Relaxed structures from a DFT study of Cl on S's site at the Zn core of the 30° Shockley partial in ZnS (F-43m)

They can include metastable forms and reference structures, such as a clean host or a free molecule. Learned potentials proposed many of the starting structures, and made any amorphous part.

The defect in the dipole's cell (ClS287Zn288, charge +1), relaxed in r2SCAN:
576
Lattice="20.4859 -18.6917 0.9476 19.2474 18.6917 -1.1336 0 0 15.2456" pbc="T T T"
Zn 12.666 9.658 -0.462
Zn 25.904 9.767 -0.527
S 12.689 12.03 -0.463
S 25.899 12.073 -0.488
S 21.556 5.832 -0.363
Zn 17.109 6.573 -0.363
Zn 23.733 6.638 -0.423
S 17.102 8.919 -0.399
S 23.716 8.955 -0.442
Zn 19.305 9.7 -0.395
S 19.318 12.039 -0.378
Zn 14.916 12.757 -0.404
Zn 21.527 12.838 -0.405
Zn 21.611 3.506 -0.277
S 21.555 15.17 -0.34
Zn 17.208 15.912 -0.307
S 24.021 -0.406 -0.074
Zn 19.606 0.386 -0.088
Zn 26.141 0.441 -0.109
Zn 12.992 0.327 -0.021
S 22.004 -3.503 0.092
Zn 17.557 -2.725 0.092
Zn 24.192 -2.744 0.115
S 15.39 -3.515 0.168
S 28.742 -3.453 0.218
Zn 28.727 -5.848 0.305
S 13.265 -6.65 0.357
Zn 11.036 -2.728 0.39
Zn 30.97 -2.802 0.52
Zn 8.858 -5.834 0.554
S 35.455 -3.559 0.596
S 8.841 -3.541 0.639
Zn 35.709 0.454 0.607
Zn 4.526 -2.71 0.741
S 4.585 -0.377 0.85
S 31.181 -0.409 0.813
S 37.788 -0.43 0.767
Zn 2.432 0.41 0.914
Zn 9.141 0.305 0.966
S 35.745 2.716 0.981
Zn 4.841 3.514 1.095
Zn 31.462 3.612 1.107
S 9.327 2.673 1.223
S 31.448 5.896 1.186
Zn 29.231 0.624 1.303
S 29.258 2.865 1.346
Zn 7.122 6.583 1.255
S 11.561 5.758 1.416
Zn 27.019 6.693 1.356
S 27.014 8.991 1.368
Zn 24.817 12.869 1.428
Zn 11.575 3.366 1.466
S 18.243 5.821 1.55
S 24.855 5.856 1.48
Zn 13.766 6.535 1.495
Zn 20.432 6.604 1.54
S 13.776 8.902 1.453
S 20.416 8.936 1.51
Zn 15.985 9.669 1.504
Zn 22.61 9.735 1.469
S 16.008 12.028 1.515
S 22.614 12.059 1.494
Zn 18.227 12.799 1.532
S 16.12 2.707 1.609
S 22.738 2.716 1.638
Zn 18.301 3.483 1.635
Zn 24.882 3.545 1.557
S 18.269 15.146 1.596
Zn 20.493 15.955 1.575
S 20.732 -0.4 1.832
S 27.318 -0.394 1.827
Zn 16.312 0.373 1.82
Zn 22.89 0.394 1.815
S 14.168 -0.411 1.888
S 23.084 -15.946 2.027
S 18.686 -3.506 2.005
S 25.353 -3.495 2.04
Zn 20.865 -2.731 1.986
Zn 18.729 -15.158 2.055
S 18.762 -12.838 2.127
S 25.373 -12.831 2.119
Zn 20.978 -12.048 2.101
S 20.985 -9.716 2.121
Zn 23.192 -8.946 2.128
S 16.555 -6.616 2.148
S 23.182 -6.603 2.092
Zn 25.384 -5.852 2.13
Zn 18.741 -5.831 2.09
Zn 27.553 -2.762 2.086
Zn 14.26 -2.727 2.07
Zn 14.41 -12.032 2.212
S 27.617 -9.743 2.195
Zn 16.585 -8.931 2.166
S 29.836 -6.624 2.232
S 14.392 -9.732 2.251
Zn 29.832 -9.005 2.284
Zn 12.159 -5.864 2.27
S 12.125 -3.58 2.258
Zn 9.97 -8.928 2.393
S 9.955 -6.631 2.443
Zn 32.055 -5.933 2.386
S 32.078 -3.539 2.448
Zn 34.327 -3.057 2.508
S 5.582 -3.508 2.635
Zn 7.799 -2.694 2.565
Cl 34.448 -0.419 2.696
Zn 38.904 0.419 2.671
Zn 32.193 0.472 2.745
S 1.319 -0.395 2.813
S 7.836 -0.389 2.75
Zn 5.71 0.406 2.76
Zn 34.698 3.531 2.898
S 5.931 2.745 3.002
S 32.489 2.73 3.004
Zn 8.205 3.431 3.114
Zn 30.345 6.686 3.105
S 8.22 5.805 3.169
S 28.144 5.923 3.249
Zn 28.112 3.642 3.264
Zn 10.447 6.533 3.306
S 10.454 8.913 3.256
Zn 25.904 9.767 3.284
S 25.899 12.073 3.323
S 12.765 2.667 3.414
S 14.91 5.802 3.412
S 21.556 5.832 3.448
Zn 17.108 6.573 3.448
Zn 23.732 6.638 3.388
S 17.102 8.92 3.412
S 23.717 8.955 3.369
Zn 12.667 9.659 3.352
Zn 19.305 9.701 3.417
S 12.69 12.032 3.351
S 19.318 12.04 3.435
Zn 14.913 12.77 3.428
Zn 21.527 12.838 3.407
S 26.009 2.742 3.467
Zn 14.953 3.449 3.493
Zn 21.611 3.506 3.534
S 21.556 15.17 3.472
Zn 17.198 15.916 3.504
S 19.442 2.714 3.554
S 10.932 -0.539 3.694
S 17.446 -0.4 3.741
S 24.024 -0.406 3.737
Zn 19.606 0.386 3.723
Zn 26.146 0.44 3.707
Zn 12.992 0.327 3.791
Zn 22.013 -15.16 3.936
S 22.004 -3.503 3.904
Zn 17.557 -2.725 3.904
Zn 24.192 -2.744 3.927
S 19.78 -15.952 3.961
S 22.062 -12.826 4.005
Zn 24.285 -12.057 4.024
Zn 17.687 -12.042 4.041
S 24.3 -9.711 4.037
Zn 19.882 -8.938 4.028
S 19.86 -6.609 3.998
S 26.519 -6.6 4.048
Zn 22.054 -5.84 3.991
S 15.39 -3.515 3.979
S 28.743 -3.455 4.032
S 15.481 -12.854 4.108
S 17.681 -9.724 4.067
Zn 26.517 -8.965 4.092
Zn 15.439 -5.828 4.056
Zn 28.727 -5.849 4.124
Zn 13.287 -8.947 4.165
S 13.265 -6.65 4.168
Zn 11.037 -2.728 4.2
S 11.081 -9.71 4.284
Zn 8.858 -5.834 4.365
S 35.44 -3.539 4.438
Zn 30.967 -2.806 4.373
S 8.841 -3.541 4.45
Zn 4.526 -2.709 4.554
S 31.183 -0.418 4.641
S 37.787 -0.423 4.561
S 4.585 -0.377 4.66
Zn 2.433 0.412 4.726
Zn 9.142 0.305 4.778
S 35.753 2.762 4.812
Zn 35.745 0.486 4.866
Zn 4.841 3.515 4.907
Zn 31.461 3.612 4.936
S 9.327 2.673 5.035
S 31.449 5.897 4.993
Zn 29.243 0.626 5.133
Zn 7.123 6.585 5.067
S 29.258 2.867 5.156
S 11.561 5.758 5.228
Zn 27.019 6.692 5.167
S 27.015 8.99 5.179
Zn 24.817 12.869 5.24
Zn 11.575 3.366 5.278
S 24.855 5.856 5.29
Zn 13.765 6.535 5.307
S 13.777 8.901 5.265
S 20.416 8.936 5.321
Zn 15.985 9.669 5.315
Zn 22.61 9.735 5.28
S 16.01 12.026 5.329
S 22.614 12.06 5.305
Zn 18.226 12.805 5.344
S 16.12 2.707 5.42
S 22.738 2.716 5.448
Zn 18.301 3.483 5.446
Zn 24.883 3.544 5.368
S 18.243 5.821 5.361
Zn 20.432 6.604 5.352
S 18.261 15.151 5.407
Zn 20.486 15.952 5.387
S 20.733 -0.4 5.643
S 27.324 -0.393 5.642
Zn 16.312 0.373 5.631
Zn 22.891 0.394 5.626
S 14.168 -0.411 5.699
S 23.084 -15.945 5.839
S 18.686 -3.505 5.817
Zn 20.865 -2.731 5.798
Zn 18.742 -15.142 5.88
S 18.767 -12.826 5.943
S 25.374 -12.83 5.931
Zn 20.983 -12.042 5.915
S 20.987 -9.711 5.933
Zn 23.194 -8.943 5.94
S 23.183 -6.601 5.903
Zn 25.385 -5.85 5.943
Zn 18.741 -5.83 5.902
S 25.354 -3.494 5.852
Zn 27.555 -2.763 5.903
Zn 14.26 -2.727 5.881
Zn 14.411 -12.032 6.025
S 27.62 -9.741 6.006
Zn 16.585 -8.93 5.979
S 16.555 -6.615 5.959
S 29.846 -6.619 6.044
S 14.393 -9.731 6.06
Zn 29.835 -8.999 6.097
Zn 12.159 -5.864 6.081
S 12.125 -3.58 6.07
Zn 9.97 -8.928 6.204
Zn 32.068 -5.909 6.205
S 9.956 -6.631 6.254
S 32.105 -3.533 6.266
S 5.582 -3.508 6.446
Zn 34.337 -2.796 6.356
Zn 7.799 -2.694 6.376
S 34.466 -0.434 6.525
Zn 38.907 0.393 6.5
S 1.325 -0.399 6.624
S 7.836 -0.389 6.562
Zn 5.71 0.405 6.572
Zn 32.341 0.45 6.576
Zn 34.689 3.556 6.744
S 5.93 2.745 6.814
S 32.483 2.746 6.821
Zn 8.204 3.431 6.926
Zn 30.348 6.686 6.917
S 8.22 5.805 6.981
Zn 28.113 3.643 7.078
S 28.145 5.924 7.06
Zn 10.446 6.534 7.117
S 10.454 8.912 7.067
Zn 25.905 9.767 7.095
S 25.899 12.073 7.134
S 12.765 2.666 7.225
S 14.91 5.801 7.224
Zn 23.733 6.638 7.199
S 17.102 8.919 7.223
S 23.717 8.955 7.18
Zn 12.666 9.661 7.164
Zn 19.304 9.702 7.228
S 12.69 12.028 7.163
S 19.318 12.041 7.245
Zn 14.908 12.783 7.235
Zn 21.525 12.839 7.218
S 26.009 2.743 7.278
Zn 14.953 3.449 7.304
Zn 21.611 3.506 7.345
S 21.557 5.831 7.259
Zn 17.108 6.573 7.26
S 21.554 15.17 7.283
Zn 17.184 15.928 7.321
S 19.442 2.714 7.365
S 10.932 -0.54 7.506
S 24.024 -0.405 7.548
Zn 19.606 0.386 7.534
Zn 26.147 0.44 7.52
S 17.446 -0.4 7.552
Zn 12.992 0.326 7.602
S 22.005 -3.502 7.715
Zn 17.557 -2.725 7.715
Zn 24.193 -2.743 7.739
S 19.783 -15.965 7.774
Zn 22.01 -15.164 7.75
S 22.063 -12.829 7.817
Zn 24.285 -12.058 7.836
S 24.301 -9.711 7.849
Zn 19.883 -8.936 7.841
S 19.861 -6.607 7.81
Zn 22.055 -5.839 7.803
S 15.39 -3.515 7.791
S 28.746 -3.452 7.844
S 15.48 -12.832 7.926
Zn 17.688 -12.038 7.86
S 17.683 -9.719 7.881
Zn 26.518 -8.963 7.904
S 26.522 -6.599 7.859
Zn 15.439 -5.828 7.868
Zn 28.731 -5.845 7.934
Zn 13.288 -8.948 7.977
S 13.266 -6.65 7.979
Zn 11.036 -2.729 8.012
S 11.082 -9.711 8.095
Zn 8.859 -5.834 8.177
S 35.442 -3.552 8.245
Zn 30.976 -2.789 8.171
S 8.841 -3.541 8.261
Zn 4.523 -2.71 8.365
S 31.173 -0.405 8.436
S 37.768 -0.417 8.379
S 4.585 -0.377 8.473
Zn 2.431 0.409 8.542
Zn 35.609 0.384 8.457
Zn 9.142 0.305 8.59
S 35.748 2.709 8.614
Zn 4.84 3.514 8.719
Zn 31.461 3.613 8.748
S 9.326 2.673 8.846
S 31.447 5.901 8.808
Zn 29.244 0.631 8.94
Zn 7.123 6.585 8.879
S 29.254 2.872 8.971
S 11.561 5.757 9.039
Zn 27.02 6.692 8.978
S 27.015 8.991 8.99
Zn 11.575 3.366 9.089
S 24.856 5.856 9.102
Zn 13.765 6.534 9.118
S 13.777 8.899 9.076
S 20.416 8.936 9.132
Zn 15.985 9.669 9.125
Zn 22.61 9.735 9.091
S 16.01 12.022 9.136
S 22.614 12.059 9.116
Zn 24.817 12.868 9.051
S 16.12 2.706 9.231
Zn 24.883 3.545 9.179
S 18.244 5.82 9.172
Zn 20.432 6.604 9.163
Zn 18.222 12.807 9.154
S 18.263 15.15 9.217
Zn 20.483 15.955 9.198
S 22.738 2.716 9.26
Zn 18.301 3.483 9.257
Zn 16.312 0.373 9.443
Zn 22.891 0.394 9.437
S 14.168 -0.411 9.511
S 20.732 -0.4 9.454
S 27.323 -0.389 9.454
S 18.687 -3.505 9.629
Zn 20.865 -2.73 9.609
S 23.084 -15.947 9.651
Zn 18.716 -15.167 9.688
S 25.374 -12.831 9.742
Zn 20.976 -12.05 9.726
S 20.986 -9.717 9.744
S 23.183 -6.602 9.715
Zn 18.742 -5.83 9.714
S 25.354 -3.493 9.663
Zn 27.556 -2.759 9.71
Zn 14.259 -2.727 9.693
S 18.764 -12.842 9.753
Zn 14.408 -12.025 9.845
S 27.62 -9.741 9.818
Zn 16.585 -8.928 9.792
Zn 23.193 -8.946 9.751
S 16.555 -6.614 9.772
Zn 25.386 -5.85 9.753
S 14.392 -9.725 9.875
Zn 29.835 -8.997 9.907
S 29.846 -6.619 9.855
Zn 12.159 -5.864 9.892
S 12.125 -3.58 9.881
Zn 9.971 -8.928 10.015
Zn 32.068 -5.901 10.01
S 9.956 -6.631 10.065
S 32.108 -3.529 10.071
Zn 34.347 -2.788 10.153
Zn 7.799 -2.694 10.188
S 5.582 -3.509 10.257
S 34.471 -0.435 10.326
Zn 38.886 0.392 10.296
S 1.315 -0.397 10.435
S 7.836 -0.389 10.373
Zn 5.71 0.405 10.383
Zn 32.343 0.429 10.366
Zn 34.694 3.53 10.528
S 5.93 2.744 10.625
S 32.482 2.734 10.629
Zn 8.204 3.431 10.737
Zn 30.346 6.688 10.729
S 8.219 5.804 10.792
Zn 28.111 3.645 10.888
S 28.143 5.926 10.873
Zn 10.446 6.534 10.928
S 10.454 8.912 10.878
Zn 25.905 9.766 10.907
S 25.899 12.073 10.946
S 12.765 2.666 11.036
S 14.911 5.8 11.035
Zn 23.733 6.638 11.011
S 17.103 8.916 11.033
S 23.717 8.955 10.992
Zn 12.666 9.661 10.973
Zn 19.305 9.701 11.038
S 12.69 12.029 10.971
Zn 14.909 12.78 11.038
Zn 21.526 12.838 11.028
S 26.008 2.744 11.09
Zn 14.953 3.448 11.116
S 21.557 5.832 11.071
Zn 17.109 6.571 11.071
S 19.319 12.039 11.054
S 21.555 15.17 11.092
Zn 17.186 15.927 11.126
S 19.442 2.714 11.177
Zn 21.611 3.506 11.157
S 10.932 -0.54 11.317
Zn 19.606 0.386 11.345
Zn 26.144 0.441 11.328
S 17.445 -0.399 11.364
S 24.022 -0.405 11.36
Zn 12.992 0.326 11.414
S 22.004 -3.503 11.527
Zn 17.557 -2.725 11.527
Zn 24.192 -2.744 11.549
S 19.78 -15.967 11.584
Zn 22.004 -15.166 11.56
S 22.062 -12.831 11.627
Zn 24.283 -12.059 11.647
S 19.861 -6.61 11.621
Zn 22.055 -5.84 11.613
S 15.39 -3.514 11.602
S 15.48 -12.849 11.733
Zn 17.685 -12.046 11.665
S 17.682 -9.726 11.691
S 24.301 -9.712 11.66
Zn 26.517 -8.963 11.714
Zn 19.882 -8.939 11.65
S 26.522 -6.599 11.67
Zn 15.439 -5.827 11.68
Zn 28.73 -5.844 11.741
S 28.745 -3.451 11.653
Zn 13.287 -8.945 11.79
S 13.265 -6.647 11.792
Zn 11.036 -2.729 11.823
S 11.081 -9.708 11.908
Zn 8.859 -5.835 11.988
Zn 30.977 -2.788 11.968
S 35.444 -3.555 12.052
S 8.841 -3.541 12.073
Zn 4.524 -2.71 12.175
S 31.171 -0.405 12.249
S 37.768 -0.419 12.194
Zn 35.608 0.383 12.221
S 4.584 -0.377 12.283
Zn 2.43 0.408 12.346
Zn 9.141 0.305 12.401
S 35.746 2.706 12.421
Zn 4.839 3.514 12.53
Zn 31.461 3.61 12.545
S 31.448 5.898 12.619
Zn 29.24 0.631 12.741
S 9.326 2.673 12.658
Zn 7.122 6.584 12.689
S 29.253 2.872 12.781
Zn 27.02 6.693 12.79
S 27.015 8.991 12.803
Zn 11.575 3.366 12.9
S 11.561 5.757 12.85
S 24.856 5.857 12.914
Zn 13.765 6.534 12.929
S 13.776 8.899 12.886
S 20.416 8.936 12.944
Zn 15.986 9.663 12.935
Zn 22.61 9.735 12.903
S 16.013 12.018 12.941
S 22.614 12.06 12.928
Zn 24.817 12.868 12.862
S 16.12 2.707 13.043
Zn 24.882 3.545 12.991
S 18.243 5.82 12.984
Zn 20.432 6.604 12.974
Zn 18.227 12.802 12.963
S 18.267 15.147 13.024
Zn 20.489 15.952 13.007
S 22.737 2.717 13.072
Zn 18.301 3.483 13.069
Zn 22.889 0.394 13.248
S 14.168 -0.411 13.323
S 20.731 -0.4 13.266
S 27.321 -0.389 13.264
Zn 16.312 0.373 13.254
S 18.686 -3.506 13.44
Zn 20.865 -2.731 13.42
S 23.083 -15.948 13.461
Zn 18.714 -15.169 13.493
Zn 20.975 -12.051 13.535
S 23.182 -6.603 13.526
Zn 18.741 -5.831 13.524
S 25.353 -3.494 13.474
Zn 27.553 -2.758 13.516
Zn 14.259 -2.727 13.504
S 18.764 -12.844 13.563
S 25.373 -12.831 13.553
Zn 14.409 -12.031 13.645
S 20.985 -9.718 13.555
S 27.619 -9.741 13.629
Zn 16.585 -8.93 13.6
Zn 23.192 -8.947 13.561
S 16.555 -6.615 13.582
Zn 25.384 -5.851 13.563
S 14.392 -9.729 13.685
Zn 29.834 -8.999 13.717
S 29.845 -6.619 13.665
Zn 12.159 -5.863 13.705
S 12.125 -3.58 13.693
Zn 9.971 -8.928 13.828
Zn 32.067 -5.907 13.816
S 9.955 -6.631 13.878
S 32.107 -3.531 13.877
Zn 34.34 -2.8 13.944
Zn 7.799 -2.694 13.999
S 5.582 -3.508 14.068
S 34.464 -0.437 14.124
Zn 38.9 0.39 14.094
S 1.323 -0.399 14.247
S 7.836 -0.389 14.184
Zn 5.709 0.405 14.193
Zn 32.337 0.441 14.161
Zn 34.69 3.542 14.319
S 5.93 2.744 14.436
S 32.482 2.738 14.437
Zn 8.204 3.43 14.548
Zn 30.347 6.685 14.539
S 8.22 5.804 14.603
Zn 28.112 3.644 14.698
S 28.144 5.925 14.685
Zn 10.446 6.533 14.739
S 10.453 8.912 14.689
S 12.765 2.667 14.848
S 14.911 5.801 14.847
S 26.009 2.744 14.902
Zn 14.953 3.449 14.927
S 19.442 2.714 14.988
S 10.932 -0.539 15.129
S 17.445 -0.4 15.175
S 19.78 -15.97 15.393
Zn 22.007 -15.167 15.37
S 22.061 -12.831 15.439
S 19.86 -6.61 15.432
Zn 22.054 -5.841 15.425
S 15.48 -12.844 15.542
Zn 24.282 -12.059 15.458
Zn 17.686 -12.043 15.471
S 17.682 -9.724 15.501
S 24.299 -9.712 15.471
Zn 26.516 -8.965 15.525
Zn 19.882 -8.939 15.461
S 26.519 -6.6 15.481
Zn 15.439 -5.828 15.49
Zn 13.287 -8.948 15.599
S 11.081 -9.711 15.72
